First-principles data

DFT (r2SCAN) run on F_O defect in a-In-Ga-Zn-O with a cation ratio of In:Ga:Zn = 2:2:1, charge -1, as a fluoride ion, with two electrons trapped near it, with F bonded to In at 2.10 Å, In at 2.36 Å, Zn at 2.43 Å, In at 2.49 Å (remark: a learned potential made the glass) finished: highest defect-mode frequency in the harmonic, fixed-host approximation = 388 1/cm, Bader charge q_Bader of that F = -0.79 e
DFT (PBEsol) run on isolated Cu adatom on Ru(0001) whose top layer contains Ag at a fraction of 1/4 (remark: the same calculation in r2SCAN+rVV10 missed its lab check on metal adatoms; the added element's arrangement is assumed) finished: adatom adsorption energy E_ads (gas-phase atom as zero, negative if bound) = -3.621 eV
r2SCAN + Boltzmann transport run on ε-Ti2N in P42/mnm (remark: this method missed its lab check) finished: phonon-limited electrical resistivity along a at 373 K = 50.9 μΩ·cm, c-axis phonon-limited resistivity at 373 K = 17.8 μΩ·cm, ρ_ph,avg at 373 K (average over directions) = 31.4 μΩ·cm
r2SCAN+rVV10 run on amorphous HfOF₂ (a-HfOF₂), reaction Hf* + 4 F* + 3 SiBr4(g) → Hf vacancy + HfFBr3(g) + 3 SiFBr3(g) at a top Hf atom (originally bonded to 6 F), 1.39 nm² cell (remark: this method missed its lab check on which materials etch; one site of one small amorphous model) finished: overall reaction energy per atom removed = 1.86 eV
r2SCAN+rVV10//rev-vdW-DF2 run on CNH adsorbed on Si-terminated ZrSi2(021) (axes c < a < b) (remark: the same calculation in rev-vdW-DF2 missed its lab check) finished: reaction energy to form it from the gases CH₄, NH₃ and H₂ = 2.04 eV
r2SCAN+rVV10 + spin-orbit coupling run on a vacancy of Se beside a vacancy of Se across the layer in free-standing monolayer 1T-ZrSe2 (remark: a shallow level, mostly set by the cell's size; depends on the cell's size; the same atoms are lower as another defect; such values missed their lab check) finished: trap level E_t − E_v (+/0) = 0.52 eV, trap depth E_c − E_t (+/0) = 0.17 eV, (+1/0) charge transition level relative to the vacuum level = -5.31 eV
r2SCAN+rVV10 run on Rh(111) with an adatom, reaction Rh(HCOO)* + HCOOH(g) → Rh(HCOO)2* + 0.5 H2(g) at the added Rh atom (originally bonded to 3 Rh), 1.55 nm² cell (remark: not checked against measurements; its electronic state is in doubt; r2SCAN+rVV10's magnetism here may be an artefact) finished: reaction energy of the ligand uptake step = -1.04 eV
DD-r2SCAN run on beta-Si₃N₄, Ag interstitial (Agᵢ), net spin 1 μB at charge 0 and 0 μB at charge -1 (remark: such values missed their lab check) finished: 0 K emission peak width (FWHM) for capture of a CBM electron by the 0 charge state = 0.48 eV, free-to-bound emission linewidth at 0 K (hole capture in charge state -1) = 0.61 eV